First-principles data

the ZnTe/InAs0.5P0.5 interface, (110) orientation, at the in-plane lattice constant of GaSb was studied in HSE06 + spin-orbit coupling (remark: this method failed a lab check: barrier for electrons), where its barrier height for electrons going from the first layer to the second layer equals -1.43 eV.
Within r2SCAN+rVV10, the Cu3Au(111)/SnSe monolayer junction is found to have a work per unit area to rigidly separate the interface of 1.00 J m-2, an interfacial separation d_int of 2.56 Å, a work function Φ of the contact of 4.98 eV and an E_vac(with sheet) − E_vac(without sheet) of -0.703 eV.
amorphous Al0.5Sr0.5O0.76N0.33 on GaN was studied in r2SCAN with hybrid band edges (remark: a learned potential made the glass), where its valence band discontinuity (barrier for holes) equals -0.557 eV.
Within r2SCAN+rVV10, P42/nmc HgI2(001) on P4/nmm SnO(001) is found to have a work of separation of 0.194 J m-2, a shortest nearest-neighbor distance across the interface of 4.07 Å and an interfacial dipole shift of 0.211 eV.
CsH(100) [Fm-3m]/Ge2Sb2Te5(0001) [P-3m1] was studied in r2SCAN+rVV10, where its work of separation equals 0.230 J m-2, its shortest nearest-neighbor distance across the interface equals 3.78 Å and its interfacial dipole shift equals -1.11 eV.
Within r2SCAN+rVV10, Na(110) in contact with La2SiO5(−101) (X1 oxyorthosilicate type) (remark: this method failed a lab check: a work of adhesion's change between two substrates) is found to have a work of separation of 0.540 J m-2, a W_adh (upper limit 2 × metal surface energy) of 0.526 J m-2 and a contact angle of 0 °.
Within r2SCAN+rVV10 with HSE06 band edges, the Cu(110)/antimonene monolayer junction (remark: this method failed a lab check: a barrier's change between two contacts, against spectra) is found to have an n-type barrier height of 0.632 eV and a p-type barrier height of 0.838 eV.
Within r2SCAN+rVV10, NdMg3Pt2 (P6/mmm) (partner: Mg(0001)) is found to have a Wad on Mg(0001) (r²SCAN+rVV10) of 1.94 J m-2 and a r2SCAN+rVV10 wetting ratio with Mg(0001) of 1.37.
YSi2(001) [I41/amd]/BaO(100) [Fm-3m] was studied in r2SCAN+rVV10 with HSE06 band edges (remark: this method failed a lab check: a barrier's change between two metals on one substrate), where its n-type barrier height equals 0.0425 eV and its p-type barrier height equals 3.18 eV.
the AlN(10-10) [P63mc]/MnPS3(001) [C2/m] heterojunction was studied in r2SCAN+rVV10 with HSE06 band edges, where its barrier height for holes going from the film to the substrate equals -0.0416 eV and its barrier height for electrons going from the substrate to the film equals 2.62 eV.
the CaTe(100) [Fm-3m]/SrS2(112) [I4/mcm] heterojunction, coincidence cell 3 was studied in r2SCAN+rVV10 with HSE06 band edges, where its barrier height for holes going from the film to the substrate equals 0.454 eV and its barrier height for electrons going from the substrate to the film equals 0.103 eV.
the NaI(100) [Fm-3m]/InSb(110) [F-43m] heterojunction was studied in r2SCAN+rVV10 with HSE06 band edges, where its barrier height for holes going from the film to the substrate equals -2.10 eV and its barrier height for electrons going from the substrate to the film equals 2.28 eV.